According to PBEsol ΔSCF on r2SCAN+rVV10 geometries, a surface Hf atom (bonded to 6 O, and to Cl of the adsorbate; 1.6 Å below the adsorbate-free surface's top heavy atom; one of 2 alike) beside intact adsorbed TaCl5 on OH-terminated m-HfO₂(1̄11) (terminal OH: 2.3 nm⁻², bridging OH: 2.3 nm⁻²) (coverage 0.76 per nm²) (remark: its lab check passed, but had no case like this; a bond of the surface opens; less sure for a transition metal in a compound) has a Hf 4f7/2 core-level shift with respect to the substrate line of 0.17 eV.